At the r2SCAN with semicore states level, an O atom (bonded to 3 In and 1 Zn at 1.92 to 2.37 Å) in amorphous InGaZnO4 of low density (5.53 g/cm³) (defect-free, quenched sample 7) (remark: such values missed their lab check; a learned potential made the glass) shows a quadrupole coupling C_Q of ¹⁷O of -2.64 MHz.